Calculated properties

rev-vdW-DF2 gives an ordered monolayer of the carboxylic acid C3H6O2 (R-COOH → RCOO* + ½ H2, R = ethyl) on clean nickel (111) surface (coverage 5.5 molecules nm⁻², 2 per surface cell) (remark: not checked against measurements) a ΔE$_{rxn}$ per molecule (vs uncoated surface + gas, negative if favourable) of -0.91 eV, a SAM formation energy per area vs the unfunctionalized surface and gas-phase precursor (favorable when negative) of -5.0 eV/nm² and a work function of the unfunctionalized surface of 5.37 eV. BEEF-vdW on rev-vdW-DF2 geometries predicts that an ordered monolayer of the carboxylic acid C7H6O2 (R-COOH → RCOO* + ½ H2, R = phenyl) on clean tantalum (110) surface (coverage 3.72 molecules nm⁻², 2 per surface cell) (remark: not checked against measurements; a carboxylate has bent over, and binds through its carbon too) has a ΔE$_{rxn}$ per molecule (vs uncoated surface + gas, negative if favourable) of -3.09 eV. optB88-vdW on rev-vdW-DF2 geometries predicts that an ordered monolayer of the amine C8H19N (R-NH2 → RNH2*, R = octyl) on clean iridium (111) surface (coverage 5.24 molecules nm⁻², 1 per surface cell) (remark: not checked against measurements; a thicker slab probably binds a little more strongly) has a ΔE$_{rxn}$ per molecule (vs uncoated surface + gas, negative if favourable) of -1.80 eV. rev-vdW-DF2 gives an ordered monolayer of the thiol C12H23F3S (R-SH → RS* + ½ H2, R = 12,12,12-trifluorododecyl) on clean silver (111) surface (coverage 3.47 molecules nm⁻², 1 per surface cell) (remark: not checked against measurements; without the metal adatoms that real thiolates bind) a ΔE$_{rxn}$ per molecule (vs uncoated surface + gas, negative if favourable) of -1.72 eV and a SAM formation energy per area vs the unfunctionalized surface and gas-phase precursor (favorable when negative) of -6.0 eV/nm². rev-vdW-DF2 predicts that an ordered monolayer of the sulfonic acid C10H5F17O3S (R-SO3H → RSO3* + H*, R = 1H,1H,2H,2H-perfluorodecyl, H* on a surface anion) on clean anatase TiO$_{2}$(101) surface (coverage 2.58 molecules nm⁻², 1 per surface cell) (remark: not checked against measurements) has a ΔE$_{rxn}$ per molecule (vs uncoated surface + gas, negative if favourable) of -2.45 eV and a SAM formation energy per area vs the unfunctionalized surface and gas-phase precursor (favorable when negative) of -6.3 eV/nm². BEEF-vdW on rev-vdW-DF2 geometries predicts that an ordered monolayer of the sulfonic acid C12H26O3S (R-SO3H → RSO3* + H*, R = dodecyl, H* on a surface anion) on pristine α-Al$_{2}$O$_{3}$(1$\bar{1}$02) (coverage 4.11 molecules nm⁻², 1 per surface cell) (remark: not checked against measurements) has a ΔE$_{rxn}$ per molecule (vs uncoated surface + gas, negative if favourable) of -3.69 eV. rev-vdW-DF2 predicts that an ordered monolayer of the phosphonic acid C10H6F17O3P (R-PO(OH)2 → RPO3H* + ½ H2, R = 1H,1H,2H,2H-perfluorodecyl) on clean rhodium (111) surface (coverage 2.68 molecules nm⁻², 1 per surface cell) (remark: not checked against measurements) has a ΔE$_{rxn}$ per molecule (vs uncoated surface + gas, negative if favourable) of -1.89 eV, a SAM formation energy per area vs the unfunctionalized surface and gas-phase precursor (favorable when negative) of -5.1 eV/nm² and a work function of the unfunctionalized surface of 5.45 eV. rev-vdW-DF2 gives an ordered monolayer of the carboxylic acid C12H22O2 (R-COOH → RCOO* + ½ H2, R = undec-10-enyl) on bare (100) surface of TiN (coverage 3.74 molecules nm⁻², 1 per surface cell) (remark: not checked against measurements) a ΔE$_{rxn}$ per molecule (vs uncoated surface + gas, negative if favourable) of -3.11 eV, a SAM formation energy per area vs the unfunctionalized surface and gas-phase precursor (favorable when negative) of -11.6 eV/nm² and a work function of the unfunctionalized surface of 3.20 eV. optB88-vdW on rev-vdW-DF2 geometries gives an ordered monolayer of the carboxylic acid C19H38O2 (R-COOH → RCOO* + ½ H2, R = octadecyl) on bare (110) surface of RuAl (coverage 5.32 molecules nm⁻², 2 per surface cell) (remark: not checked against measurements; r2SCAN+rVV10's magnetism here may be an artefact) a ΔE$_{rxn}$ per molecule (vs uncoated surface + gas, negative if favourable) of -3.60 eV. BEEF-vdW on rev-vdW-DF2 geometries predicts that an ordered monolayer of the sulfonic acid C18H38O3S (R-SO3H → RSO3* + H*, R = octadecyl, H* on a surface anion) on bare (10$\bar{1}$0) surface of AlN (coverage 4.32 molecules nm⁻², 2 per surface cell) (remark: not checked against measurements) has a ΔE$_{rxn}$ per molecule (vs uncoated surface + gas, negative if favourable) of -5.20 eV. r2SCAN+rVV10 on rev-vdW-DF2 geometries predicts that an ordered monolayer of the thiol C11H25NS (R-SH → RS* + H*, R = 11-aminoundecyl, H* on a surface anion) on bare rutile SnO2(110) (4.66 molecules per nm², 2 per cell) (remark: not checked against measurements; sensitive to the slab's thickness) has a ΔE$_{rxn}$ per molecule (vs uncoated surface + gas, negative if favourable) of -2.29 eV.